- Ti$_6$Mn$_5$Co (Immm): r2SCAN magnon bandwidth 654 meV
- YAg$_2$F$_6$ (Immm): r2SCAN magnon bandwidth 361 meV, spin wave stiffness 35 meV Å², exchange stiffness 0.11 pJ/m